Relaxed structures from a DFT study of an ordered monolayer of the carboxylic acid C12H22O2 (R-COOH → RCOO* + H*, R = undec-10-enyl, H* on a surface anion) on bare GaN(10-10)

They can include metastable forms, forms that only their symmetry keeps from distorting, and reference structures, such as a clean host or a free molecule. Many lattices were held, and may come from another functional. Learned potentials proposed many of the starting structures, and made any amorphous part.

A slab (24 C, 24 Ga, 44 H, 24 N and 4 O atoms), relaxed in rev-vdW-DF2 with the first 24 atoms held:
120
Lattice="8.3763 4.5474 0 -2.4687 4.5474 0 0 0 42" pbc="T T F"
N 0.464 2.475 1
N 3.256 3.991 1
N 6.048 5.507 1
Ga 1.319 0.9 1.248
Ga 4.111 2.416 1.248
Ga 6.903 3.932 1.248
Ga -1.228 2.262 1.797
Ga 1.564 3.777 1.797
Ga 4.356 5.293 1.797
N -2.155 3.97 1.881
N 0.637 5.486 1.881
N 3.429 7.002 1.881
N -0.935 1.723 3.729
N 1.857 3.239 3.729
N 4.649 4.754 3.729
Ga -0.011 0.02 3.779
Ga 2.781 1.536 3.779
Ga 5.573 3.052 3.779
Ga 0.163 3.03 4.622
Ga 2.955 4.546 4.622
N -0.769 4.747 4.649
Ga 5.747 6.062 4.622
N 2.023 6.263 4.649
N 4.815 7.778 4.649
Ga 1.39 0.757 6.519
Ga 4.183 2.281 6.508
N 0.451 2.47 6.486
Ga 6.985 3.8 6.518
N 3.263 4 6.486
N 6.046 5.514 6.51
Ga 1.55 3.792 7.383
Ga 4.348 5.306 7.424
N 0.636 5.513 7.42
N 3.416 7.024 7.447
Ga -1.233 2.284 7.45
N 6.198 8.542 7.451
N 1.861 3.217 9.21
Ga 0.063 0.042 9.346
N -0.922 1.726 9.328
Ga 5.587 3.044 9.282
N 4.644 4.743 9.316
Ga 0.261 6.028 9.299
Ga 0.153 3.134 10.148
Ga 2.912 4.518 10.124
N -0.758 4.758 10.22
Ga 5.749 6.08 10.203
N 2.033 6.238 10.172
N 4.825 7.774 10.173
H 1.892 6.522 11.152
H 4.638 8.044 11.152
O 2.909 3.771 11.925
O 6.142 5.406 11.932
O 0.814 2.849 12.014
C 1.911 3.214 12.538
O 4.343 6.395 12.89
C 5.339 5.656 12.955
H 7.855 4.772 13.757
H 1.621 6.729 13.773
C 2.098 3.036 14.021
H 5.542 3.84 14.007
C 5.738 4.91 14.208
H 0.378 5.559 14.267
C 3.206 2.046 14.422
H 2.376 4.033 14.401
H 1.136 2.744 14.469
C 7.211 5.053 14.609
H 7.431 6.114 14.839
H 5.077 5.231 15.029
H -1.185 4.012 15.515
H 4.831 7.672 15.561
H 3.089 5.921 15.674
C 7.521 4.177 15.822
C 3.611 2.273 15.882
H 3.956 3.318 15.985
C -1.887 4.284 16.329
H 1.873 4.846 16.388
C 2.241 5.889 16.385
H 2.72 2.183 16.535
H 0.804 0.791 16.588
H 6.831 4.439 16.65
H 0.512 3.197 17.329
H 6.529 6.892 17.29
C -1.632 3.4 17.55
H 4.685 5.318 17.583
C 2.74 6.246 17.786
H 3.117 7.286 17.785
C -0.213 3.507 18.107
H 3.456 4.272 18.304
H 0.014 4.568 18.331
C 3.835 5.31 18.296
H 6.021 8.217 18.345
H 1.891 6.232 18.499
H -0.21 1.608 19.155
H 2.156 2.431 19.21
C 0.007 2.673 19.37
H 6.265 4.695 19.521
C 4.341 5.678 19.69
H 4.743 6.709 19.673
C 1.417 2.808 19.943
H -0.727 2.985 20.139
H 1.649 3.88 20.087
C 5.408 4.724 20.224
H 5.006 3.695 20.262
H 3.486 5.704 20.394
H 1.45 0.984 21.141
C 1.604 2.07 21.277
H 6.331 6.152 21.547
H 5.347 8.562 21.528
C 5.91 5.129 21.617
C 2.945 2.322 21.897
H 0.81 2.409 21.975
H 3.232 3.378 21.996
C 6.947 4.205 22.175
H 1.069 4.866 22.257
H 5.057 5.197 22.317
C 1.323 5.929 22.324
H 2.287 6.186 22.768
C 4.416 8.157 23.369
H 5.207 7.495 23.726
H 6.038 3.778 24.041

A slab (24 C, 24 Ga, 44 H, 24 N and 4 O atoms), relaxed in rev-vdW-DF2 with the first 24 atoms held:
120
Lattice="-8.053 1.5158 0 -0.3234 -6.0632 0 0 0 42" pbc="T T F"
N -2.652 -5.104 1
N -7.912 -2.072 1
N -5.12 -0.557 1
Ga -7.057 -3.647 1.248
Ga -4.265 -2.131 1.248
Ga -1.473 -0.616 1.248
Ga -1.551 -3.802 1.797
Ga -6.812 -0.77 1.797
Ga -4.02 0.746 1.797
N -5.271 -3.609 1.881
N -2.479 -2.093 1.881
N -7.74 0.939 1.881
N -1.259 -4.341 3.729
N -6.519 -1.309 3.729
N -3.727 0.207 3.729
Ga -0.334 -6.043 3.779
Ga -5.595 -3.012 3.779
Ga -2.803 -1.496 3.779
Ga -2.953 -4.549 4.622
N -6.677 -4.348 4.649
N -3.885 -2.832 4.649
Ga -8.214 -1.517 4.622
N -1.093 -1.316 4.649
Ga -5.422 -0.001 4.622
N -2.654 -5.097 6.51
Ga -6.983 -3.787 6.517
Ga -4.193 -2.268 6.509
N -7.921 -2.072 6.488
Ga -1.399 -0.749 6.511
N -5.115 -0.547 6.492
Ga -4.356 -5.296 7.432
Ga -1.55 -3.791 7.439
N -5.275 -3.582 7.427
N -2.491 -2.073 7.436
Ga -6.828 -0.746 7.394
N -7.767 0.968 7.435
N -6.513 -1.318 9.221
Ga -8.323 -4.525 9.33
N -1.243 -4.339 9.334
Ga -5.64 -3.054 9.3
Ga -2.797 -1.501 9.269
N -3.725 0.196 9.326
N -3.888 -2.835 10.143
Ga -5.504 0.077 10.119
Ga -2.963 -4.535 10.195
N -6.677 -4.331 10.212
Ga -8.166 -1.494 10.171
N -1.085 -1.34 10.159
H -4.03 -2.545 11.122
H -1.305 -1.078 11.145
O -5.487 -0.732 11.927
O -2.719 -4.556 12.069
O -7.609 -1.585 12.06
C -6.507 -1.168 12.572
O -2.006 -0.615 12.777
C -2.386 -5.452 12.97
H -2.974 -2.945 13.915
H -0.952 -4.487 14.135
C -6.402 -1.117 14.073
H -5.765 0.956 14.052
H -7.521 0.737 14.185
C -1.992 -4.833 14.296
H -5.41 -1.502 14.368
H -7.182 -1.747 14.525
C -6.549 0.348 14.54
C -2.835 -3.643 14.757
H -1.957 -5.629 15.056
H -3.84 -3.996 15.062
H -1.201 -2.493 15.545
H -3.297 -1.081 15.673
C -2.162 -2.903 15.912
H -7.751 -3.642 16.111
H -5.986 -3.563 16.119
C -6.455 0.486 16.061
H -5.512 0.03 16.415
C -6.848 -4.123 16.533
C -2.995 -1.763 16.492
H -7.269 -0.094 16.535
H -1.906 -3.615 16.722
H -3.934 -2.168 16.92
H -1.324 -0.544 17.121
H -3.781 -5.246 17.409
C -2.245 -0.972 17.564
H -7.723 -1.982 18.028
C -6.871 -3.973 18.055
H -5.963 -2.008 18.158
C -3.069 0.146 18.2
H -1.903 -1.665 18.359
H -7.762 -4.491 18.458
H -5.999 -4.491 18.493
C -6.882 -2.514 18.516
H -1.782 -4.56 18.716
H -3.957 -0.295 18.694
C -2.607 -5.096 19.222
H -3.906 -3.359 19.291
H -7.765 -0.329 19.934
H -1.799 0.278 19.939
C -3.473 -4.099 19.991
C -6.995 -2.349 20.032
H -6.018 -0.421 20.185
H -4.329 -4.637 20.444
H -7.929 -2.829 20.38
H -6.172 -2.896 20.527
C -6.977 -0.888 20.478
H -1.876 -2.778 20.66
C -2.706 -3.363 21.097
H -2.474 -0.671 21.748
H -2.243 -4.124 21.759
H -7.973 1.35 21.843
C -3.581 -2.469 21.922
C -7.185 -0.705 21.989
C -3.356 -1.173 22.153
H -8.136 -1.196 22.276
H -4.471 -2.947 22.355
C -7.241 0.738 22.387
H -6.384 -1.22 22.547
H -4.03 -0.567 22.762
C -6.808 -4.737 23.318
H -6.914 -3.676 23.554
H -5.744 0.764 23.894

A slab (24 C, 24 Ga, 44 H, 24 N and 4 O atoms), relaxed in rev-vdW-DF2 with the first 24 atoms held:
120
Lattice="8.3763 4.5474 0 -2.4687 4.5474 0 0 0 42" pbc="T T F"
N 0.464 2.475 1
N 3.256 3.991 1
N 6.048 5.507 1
Ga 1.319 0.9 1.248
Ga 4.111 2.416 1.248
Ga 6.903 3.932 1.248
Ga -1.228 2.262 1.797
Ga 1.564 3.777 1.797
Ga 4.356 5.293 1.797
N -2.155 3.97 1.881
N 0.637 5.486 1.881
N 3.429 7.002 1.881
N -0.935 1.723 3.729
N 1.857 3.239 3.729
N 4.649 4.754 3.729
Ga -0.011 0.02 3.779
Ga 2.781 1.536 3.779
Ga 5.573 3.052 3.779
Ga 0.163 3.03 4.622
Ga 2.955 4.546 4.622
N -0.769 4.747 4.649
Ga 5.747 6.062 4.622
N 2.023 6.263 4.649
N 4.815 7.778 4.649
Ga 4.174 2.277 6.507
N 0.469 2.481 6.511
Ga 6.978 3.805 6.503
N 3.244 3.99 6.487
Ga -1.066 5.307 6.523
N 6.042 5.517 6.494
Ga -1.235 2.284 7.427
Ga 4.332 5.306 7.394
N 0.64 5.514 7.442
N 3.414 7.03 7.427
N 6.193 8.538 7.422
Ga 1.565 3.792 7.461
Ga 5.551 3.057 9.245
N 4.604 4.746 9.249
Ga 0.065 0.043 9.298
N 1.884 3.22 9.336
Ga 0.273 6.016 9.333
N 7.43 6.256 9.303
Ga 5.705 6.073 10.086
N 4.809 7.779 10.144
Ga 0.121 3.094 10.192
N -0.777 4.734 10.181
N 2.056 6.255 10.175
Ga 2.922 4.535 10.281
H 1.843 6.551 11.138
H 4.717 8.072 11.125
O 4.031 4.006 11.927
O 5.766 5.481 11.954
O 0.255 2.616 12.076
O 1.552 4.457 12.247
C 5.117 4.462 12.404
C 0.808 3.578 12.751
H 3.798 7.398 13.129
C 5.748 3.73 13.566
H -1.336 4.774 13.828
H 6.529 4.38 13.987
H 4.037 2.559 14.192
H -1.624 3.065 14.198
C 0.473 3.637 14.224
C -1.013 3.941 14.483
C 4.765 3.261 14.639
H 3.34 4.889 14.606
H 0.742 2.67 14.69
H 1.097 4.421 14.679
C 4.03 4.412 15.328
H 2.87 7.238 15.39
H 4.761 5.189 15.629
H 7.746 5.366 15.62
C -1.238 4.313 15.951
H -0.622 5.204 16.188
H 5.071 8.245 16.186
H 2.571 3.125 16.278
C 8.155 4.61 16.321
H -0.853 3.502 16.602
C 3.26 3.944 16.565
H 1.737 5.483 16.556
H 3.973 3.499 17.284
C 2.467 5.047 17.263
H 6.104 6.117 17.42
H 3.153 5.873 17.538
C 8 5.125 17.753
H 0.228 1.501 17.87
H 5.96 4.483 18.087
H 1.049 3.738 18.24
C 6.554 5.416 18.152
H 2.669 1.547 18.498
C 1.732 4.567 18.514
H 5.965 8.937 18.46
H 2.463 4.137 19.225
C 0.938 5.672 19.207
H 4.469 6.906 19.28
H 1.622 6.504 19.468
C 6.426 6 19.559
H 6.988 6.953 19.609
H 4.435 5.269 19.958
C 4.979 6.233 19.997
H -0.511 4.413 20.22
H 6.915 5.32 20.283
H 1.178 2.232 20.537
C 0.215 5.21 20.472
C 1.959 1.807 21.19
H 0.942 4.748 21.167
H 2.698 2.617 21.361
C 4.869 6.811 21.414
H 5.302 7.828 21.456
H 2.893 5.901 21.798
C 3.468 6.826 21.949
H 5.49 6.185 22.082
H -0.548 2.304 22.289
C 1.362 1.406 22.506
C 5.375 3.295 22.608
H 5.931 4.218 22.794
C 0.129 1.716 22.916
H 4.361 3.238 23.01
H -0.454 5.369 23.17
H -0.244 1.41 23.896

A slab (12 C, 16 Ga, 22 H, 16 N and 2 O atoms), relaxed in rev-vdW-DF2 with the first 16 atoms held:
68
Lattice="5.5842 3.0316 0 -2.4687 4.5474 0 0 0 42" pbc="T T F"
N 0.464 2.475 1
N 3.256 3.991 1
Ga 1.319 0.9 1.248
Ga 4.111 2.416 1.248
Ga -1.228 2.262 1.797
Ga 1.564 3.777 1.797
N -2.155 3.97 1.881
N 0.637 5.486 1.881
N -0.935 1.723 3.729
N 1.857 3.239 3.729
Ga -0.011 0.02 3.779
Ga 2.781 1.536 3.779
Ga 0.163 3.03 4.622
Ga 2.955 4.546 4.622
N -0.769 4.747 4.649
N 2.023 6.263 4.649
Ga 1.398 0.769 6.512
Ga 4.183 2.271 6.519
N 0.473 2.487 6.492
N 3.242 3.986 6.497
Ga -1.236 2.28 7.384
Ga 1.552 3.795 7.447
N -2.157 3.997 7.417
N 0.613 5.509 7.453
N 4.657 4.738 9.219
Ga 0.383 6.093 9.34
Ga 3.064 7.55 9.285
N 1.86 3.228 9.362
Ga 0.12 3.011 10.14
Ga 2.939 4.662 10.126
N -0.762 4.725 10.18
N 2.032 6.282 10.211
H -0.927 5.022 11.151
O 0.116 2.207 11.952
O 3.612 4.312 11.973
C 4.786 4.456 12.433
H 2.019 6.307 12.866
H 0.661 0.423 13.616
C 5.158 3.649 13.656
C 1.89 6.899 13.79
H 3.283 2.59 13.851
H 1.771 4.143 14.236
H -0.579 1.268 14.539
H 3.403 5.898 14.974
C 2.311 6.09 15.013
C 1.572 4.758 15.134
H 0.48 4.944 15.137
H 1.523 2.005 15.67
H 2.145 6.683 15.933
H 3.05 3.833 16.415
C 1.953 3.991 16.4
C 1.255 2.64 16.535
H 0.158 2.786 16.476
H -1.22 4.456 17.078
H 1.727 4.615 17.286
H -0.173 0.649 17.821
C 1.595 1.905 17.831
C 0.923 0.537 17.929
H 2.693 1.784 17.912
H 4.037 5.343 18.456
H 1.294 2.525 18.697
C -1.25 4.351 19.245
C 3.738 6.009 19.277
H -0.15 4.28 19.361
H 2.477 4.539 20.146
H -1.621 4.946 20.099
C 2.875 5.555 20.191
H 2.544 6.182 21.024

A slab (12 C, 16 Ga, 22 H, 16 N and 2 O atoms), relaxed in rev-vdW-DF2 with the first 16 atoms held:
68
Lattice="0.3234 6.0632 0 -5.2608 3.0316 0 0 0 42" pbc="T T F"
N -4.797 5.507 1
N -2.005 7.022 1
Ga -3.942 3.932 1.248
Ga -1.15 5.448 1.248
Ga -1.228 2.262 1.797
Ga -3.697 6.809 1.797
N -2.155 3.97 1.881
N -4.624 8.518 1.881
N -0.935 1.723 3.729
N -3.404 6.27 3.729
Ga -0.011 0.02 3.779
Ga -2.48 4.567 3.779
N -3.561 3.231 4.649
N -0.769 4.747 4.649
Ga -5.098 6.062 4.622
Ga -2.306 7.578 4.622
Ga -3.868 3.798 6.515
Ga -1.073 5.308 6.517
N -4.796 5.516 6.494
N -2.014 7.021 6.496
Ga -1.241 2.288 7.394
N -2.18 4.004 7.441
Ga -3.707 6.82 7.438
N -4.625 8.538 7.43
N -0.925 1.709 9.225
Ga -2.414 4.583 9.328
Ga 0.276 6.03 9.297
N -3.408 6.262 9.355
Ga -2.607 1.555 10.119
Ga 0.075 3.096 10.151
N -3.559 3.225 10.15
N -0.765 4.76 10.234
H -3.707 3.518 11.126
O -5.143 5.127 11.93
O -2.046 1.384 11.982
C -0.834 1.379 12.405
H -1.378 4.865 12.881
H -4.794 3.032 13.36
C -0.518 0.459 13.562
C -1.267 5.461 13.806
H -2.24 5.958 13.969
H -2.235 2.915 14.381
H -0.367 1.095 14.457
H -0.006 4.004 14.805
C -0.952 4.552 14.992
C -2.079 3.555 15.271
H -3.026 4.115 15.403
H -0.776 5.164 15.899
H -2.771 7.094 15.881
H -0.884 2.133 16.395
C -1.841 2.682 16.502
C -2.647 7.75 16.765
H -3.604 8.301 16.86
H -1.709 3.331 17.39
H -3.698 5.259 17.369
H -1.473 6.337 17.908
C -2.428 6.89 18.01
C -3.562 5.899 18.263
H -4.515 6.447 18.392
H -4.565 3.306 18.819
H -2.302 7.543 18.895
H -2.352 4.493 19.368
C -3.328 5.006 19.491
C -4.408 3.983 19.67
H -3.246 5.63 20.399
C -5.185 3.856 20.748
H -0.382 6.126 20.805
H -5.068 4.511 21.616

A slab (12 C, 16 Ga, 22 H, 16 N and 2 O atoms), relaxed in rev-vdW-DF2 with the first 16 atoms held:
68
Lattice="5.5842 3.0316 0 -2.4687 4.5474 0 0 0 42" pbc="T T F"
N 0.464 2.475 1
N 3.256 3.991 1
Ga 1.319 0.9 1.248
Ga 4.111 2.416 1.248
Ga -1.228 2.262 1.797
Ga 1.564 3.777 1.797
N -2.155 3.97 1.881
N 0.637 5.486 1.881
N -0.935 1.723 3.729
N 1.857 3.239 3.729
Ga -0.011 0.02 3.779
Ga 2.781 1.536 3.779
Ga 0.163 3.03 4.622
Ga 2.955 4.546 4.622
N -0.769 4.747 4.649
N 2.023 6.263 4.649
Ga 1.4 0.761 6.517
Ga 4.178 2.279 6.514
N 0.476 2.484 6.495
N 3.241 3.991 6.495
Ga -1.235 2.282 7.385
Ga 1.553 3.796 7.447
N 3.409 7.02 7.418
N 0.628 5.518 7.453
N -0.916 1.714 9.22
Ga 0.057 0.031 9.287
Ga 0.26 6.026 9.339
N 1.859 3.229 9.362
Ga 2.992 4.578 10.114
Ga 0.076 3.104 10.154
N -0.79 4.749 10.224
N 2.034 6.249 10.161
H 1.877 6.538 11.135
O 3.642 4.198 11.936
O 0.024 2.33 12.011
C -0.808 1.487 12.469
H 2.508 6.329 13.086
H 3.448 2.446 13.678
C 5.115 3.824 13.772
H 0.628 0.793 13.873
C 2.065 6.96 13.878
H 2.142 4.266 14.473
H 4.721 4.461 14.589
H 0.633 4.939 15.082
C 2.315 6.291 15.227
C 1.721 4.883 15.289
H 3.404 6.245 15.43
H 1.778 2.16 15.911
H 1.885 6.909 16.038
H 0.254 2.855 16.472
C 1.943 4.194 16.634
C 1.337 2.794 16.705
H 3.03 4.133 16.842
H -1.071 4.622 17.354
H 1.522 4.821 17.443
H -0.16 0.768 17.815
C 0.907 0.717 18.11
C 1.52 2.115 18.062
H 2.599 2.056 18.308
H 4.087 5.536 18.784
H 1.064 2.744 18.851
C -1.463 4.598 19.49
C 3.595 6.226 19.484
H -0.399 4.592 19.799
H 0.461 0.655 20.237
H 2.244 4.737 20.161
C 2.58 5.774 20.226
H 2.056 6.424 20.933

A slab (24 C, 40 Ga, 44 H, 40 N and 4 O atoms), relaxed in rev-vdW-DF2 with the first 40 atoms held:
152
Lattice="-13.6372 -1.5158 0 -0.3234 -6.0632 0 0 0 42" pbc="T T F"
N -5.444 -6.62 1
N -13.497 -5.104 1
N -2.652 -5.104 1
N -10.705 -3.588 1
N -7.912 -2.072 1
Ga -12.642 -6.679 1.248
Ga -9.85 -5.163 1.248
Ga -7.057 -3.647 1.248
Ga -4.265 -2.131 1.248
Ga -1.473 -0.616 1.248
Ga -4.343 -5.317 1.797
Ga -12.396 -3.802 1.797
Ga -1.551 -3.802 1.797
Ga -9.604 -2.286 1.797
Ga -6.812 -0.77 1.797
N -10.855 -6.64 1.881
N -8.063 -5.125 1.881
N -5.271 -3.609 1.881
N -13.324 -2.093 1.881
N -2.479 -2.093 1.881
N -4.051 -5.856 3.729
N -12.104 -4.341 3.729
N -1.259 -4.341 3.729
N -9.312 -2.825 3.729
N -6.519 -1.309 3.729
Ga -11.179 -6.043 3.779
Ga -0.334 -6.043 3.779
Ga -8.387 -4.527 3.779
Ga -5.595 -3.012 3.779
Ga -2.803 -1.496 3.779
N -12.261 -7.38 4.649
Ga -5.745 -6.065 4.622
N -9.469 -5.864 4.649
Ga -2.953 -4.549 4.622
N -6.677 -4.348 4.649
Ga -11.006 -3.033 4.622
Ga -0.161 -3.033 4.622
N -3.885 -2.832 4.649
Ga -8.214 -1.517 4.622
N -1.093 -1.316 4.649
Ga -12.575 -6.812 6.51
N -5.444 -6.612 6.487
Ga -9.765 -5.312 6.524
N -13.511 -5.101 6.496
N -2.641 -5.099 6.494
Ga -6.982 -3.786 6.524
N -10.706 -3.596 6.485
Ga -4.19 -2.266 6.514
N -7.912 -2.063 6.512
Ga -1.399 -0.759 6.518
Ga -7.136 -6.79 7.415
N -10.877 -6.637 7.424
Ga -4.348 -5.29 7.394
N -8.079 -5.088 7.448
Ga -12.415 -3.776 7.39
Ga -1.56 -3.79 7.446
N -5.277 -3.572 7.435
Ga -9.622 -2.288 7.407
N -13.338 -2.055 7.441
N -2.495 -2.082 7.436
N -4.036 -5.874 9.224
N -12.103 -4.359 9.221
Ga -11.139 -6.044 9.283
Ga -5.638 -3.059 9.318
N -9.323 -2.853 9.325
Ga -2.741 -1.5 9.307
N -6.485 -1.307 9.321
Ga -0.061 -0.029 9.328
Ga -8.344 -4.557 9.403
N -1.254 -4.346 9.369
Ga -8.281 -1.382 9.951
Ga -5.754 -5.938 10.124
Ga -11.053 -3.05 10.134
Ga -0.176 -2.92 10.143
N -9.489 -5.862 10.192
Ga -2.997 -4.569 10.161
N -6.672 -4.324 10.24
N -3.877 -2.85 10.164
N -11.933 -1.335 10.159
N -1.105 -1.309 10.234
H -12.428 -7.105 11.131
H -4.061 -2.553 11.132
O -5.037 -6.47 11.913
O -12.997 -4.963 11.925
O -3.176 -5.141 12.046
O -11.14 -3.63 12.007
C -4.007 -6.002 12.515
C -11.911 -4.553 12.466
H -10.559 -6.842 12.577
H -2.754 -2.374 12.97
H -9.404 -5.675 13.201
C -10.32 -6.232 13.465
H -8.777 -2.668 13.546
H -1.436 -1.349 13.533
C -11.472 -5.241 13.733
C -2.448 -1.705 13.796
C -3.409 -0.503 13.883
H -12.335 -5.783 14.143
H -1.488 -4.225 14.185
H -7.668 -1.524 14.326
H -4.368 -0.83 14.313
H -3.298 -5.784 14.525
H -11.146 -4.48 14.463
C -8.616 -2.079 14.47
H -7.442 -4.638 14.659
C -9.77 -1.091 14.66
H -10.701 -1.662 14.847
H -0.377 -3.124 15.004
C -1.37 -3.602 15.094
C -2.433 -2.506 15.098
H -3.435 -2.949 15.263
H -0.057 -0.09 15.364
H -6.379 -3.493 15.496
H -9.919 -6.552 15.573
C -7.343 -4.034 15.581
C -8.489 -3.025 15.665
H -9.443 -3.575 15.79
H -6.203 -6.624 15.982
H -2.262 -1.827 15.954
H -12.936 -6.564 16.225
C -13.916 -7.074 16.294
C -1.38 -4.498 16.336
H -2.37 -4.986 16.439
H -12.494 -3.583 16.531
H -8.369 -2.423 16.589
H -5.182 -5.348 16.666
C -6.119 -5.916 16.827
C -7.302 -4.95 16.807
H -8.247 -5.523 16.869
H -1.255 -3.874 17.244
H -11.447 -2.35 17.244
C -12.375 -2.929 17.416
C -13.553 -1.955 17.496
H -0.866 -1.002 17.573
H -7.27 -4.323 17.72
H -3.504 -0.96 18.059
C -5.686 -0.642 18.14
C -4.454 -1.493 18.206
H -6.585 -1.269 18.284
H -13.8 -7.424 18.427
H -10.009 -4.052 18.415
H -3.494 -3.373 18.444
C -4.43 -2.812 18.412
C -10.933 -4.618 18.602
H -5.353 -3.378 18.568
H -9.907 -6.477 18.68
C -10.86 -5.944 18.738
C -12.187 -3.798 18.667
H -13.063 -4.454 18.82
H -11.753 -6.546 18.93
H -5.993 -5.981 18.978
H -12.135 -3.129 19.549

A slab (24 C, 40 Ga, 44 H, 40 N and 4 O atoms), relaxed in rev-vdW-DF2 with the first 40 atoms held:
152
Lattice="-2.1454 10.6106 0 -8.053 1.5158 0 0 0 42" pbc="T T F"
N -2.328 0.959 1
N -7.589 3.991 1
N -4.797 5.507 1
N -2.005 7.022 1
N -7.266 10.054 1
Ga -6.734 2.416 1.248
Ga -3.942 3.932 1.248
Ga -1.15 5.448 1.248
Ga -6.411 8.479 1.248
Ga -3.619 9.995 1.248
Ga -1.228 2.262 1.797
Ga -6.489 5.293 1.797
Ga -3.697 6.809 1.797
Ga -8.957 9.841 1.797
Ga -6.165 11.357 1.797
N -4.948 2.455 1.881
N -2.155 3.97 1.881
N -7.416 7.002 1.881
N -4.624 8.518 1.881
N -9.885 11.549 1.881
N -0.935 1.723 3.729
N -6.196 4.754 3.729
N -3.404 6.27 3.729
N -8.665 9.302 3.729
N -5.873 10.818 3.729
Ga -0.011 0.02 3.779
Ga -5.272 3.052 3.779
Ga -2.48 4.567 3.779
Ga -7.74 7.599 3.779
Ga -4.948 9.115 3.779
Ga -2.63 1.514 4.622
N -6.354 1.715 4.649
N -3.561 3.231 4.649
Ga -7.89 4.546 4.622
Ga -5.098 6.062 4.622
N -8.822 6.263 4.649
Ga -2.306 7.578 4.622
N -6.03 7.778 4.649
N -3.238 9.294 4.649
Ga -7.567 10.609 4.622
N -2.328 0.963 6.486
Ga -6.653 2.278 6.521
Ga -3.878 3.803 6.511
N -7.572 4.001 6.501
N -4.82 5.509 6.498
Ga -9.115 6.82 6.524
N -2.007 7.018 6.485
Ga -6.34 8.329 6.526
Ga -3.546 9.857 6.51
N -7.265 10.061 6.509
Ga -4.019 0.78 7.404
Ga -1.23 2.288 7.387
N -2.181 3.986 7.414
Ga -3.718 6.827 7.39
N -4.633 8.552 7.431
Ga -8.974 9.838 7.406
N -9.899 11.558 7.428
N -4.956 2.492 7.459
Ga -6.503 5.322 7.472
N -7.433 7.034 7.459
N -0.914 1.713 9.223
N -3.41 6.254 9.221
Ga -8.014 1.543 9.289
Ga -5.309 3.031 9.349
Ga -2.417 4.58 9.278
Ga -4.998 9.044 9.313
N -8.67 9.264 9.317
N -5.838 10.811 9.311
N -6.193 4.753 9.396
Ga -7.709 7.538 9.419
Ga -7.632 10.722 9.947
Ga -2.59 1.552 10.12
Ga -2.353 7.57 10.113
N -3.233 9.288 10.144
N -6.356 1.7 10.203
N -3.543 3.215 10.169
Ga -7.986 4.628 10.163
Ga -5.107 6.178 10.179
N -8.858 6.268 10.219
N -6.029 7.798 10.26
H -3.682 3.529 11.139
H -3.404 9.538 11.127
O -2.012 1.109 11.937
O -4.225 5.616 11.936
O -8.093 3.775 12.001
O -2.459 7.06 11.985
C -0.855 1.396 12.45
C -3.126 6.053 12.429
H -6.805 1.285 12.632
H -8.706 6.457 12.72
C -7.038 1.688 13.634
C -2.561 5.349 13.636
H -7.239 10.265 13.645
C -0.459 0.594 13.668
H -6.399 2.582 13.742
H -2.982 4.329 13.656
C -9.083 6.832 13.687
H -3.269 10.327 13.724
H -8.691 7.859 13.795
H -6.832 5.179 13.859
H -2.968 5.859 14.53
H -4.566 1.038 14.614
H -0.67 1.204 14.567
H -9.525 10.399 14.609
C -7.397 10.778 14.616
H -5.395 8.81 14.75
C -8.844 11.267 14.705
H -1.089 3.469 14.8
C -7.099 5.659 14.819
C -8.599 5.951 14.837
H -6.528 6.607 14.858
H -4.993 3.857 14.978
C -5.567 9.353 15.701
H -4.893 10.232 15.681
H -9.03 11.694 15.711
H -8.876 6.412 15.805
H -7.698 8.963 15.761
C -7.015 9.835 15.758
H -7.316 3.843 15.972
C -5.217 4.334 15.951
C -6.684 4.752 15.979
H -4.579 5.237 16
H -3.51 7.418 15.979
H -3.181 2.369 16.105
H -3.084 8.952 16.737
H -7.182 10.354 16.724
H -2.728 3.867 16.922
H -6.9 5.258 16.941
H -5.826 7.566 16.907
C -3.71 8.049 16.865
C -5.181 8.465 16.884
C -3.358 2.965 17.021
H -5.475 2.492 17.064
C -4.825 3.388 17.086
H -5.389 9.011 17.825
H -9.216 9.471 17.949
H -0.778 2.764 18.04
H -5.02 3.884 18.057
C -3.264 7.313 18.136
C -1.419 1.892 18.225
C -2.892 2.168 18.247
H -3.806 6.355 18.244
C -1.784 7.081 18.185
H -3.456 1.221 18.334
C -0.845 0.7 18.404
H -7.812 2.093 18.381
C -9.236 7.443 18.488
H -8.147 7.354 18.514
H -3.587 10.415 18.599
H -1.76 5.033 18.74
H -3.555 7.933 19.009
H -3.134 2.759 19.153
